DFT-r2SCAN predicts that a C dangling bond on a top-layer C_Si antisite back-bonded to three C atoms near the polar-face SiO2/4H-SiC interface (model 4) (0.9 Å into the 4H-SiC from interface 1, the Si face, (0001), of 4H-SiC against SiO2, total charge 0, reaction: C-H + H2O → C-OH + H2) (remark: one path at one site in one model; the products have a lower arrangement; not checked against measurements) has an Ea,rev of 1.73 eV and an energy change of the reaction (products minus reactants) of 2.95 eV.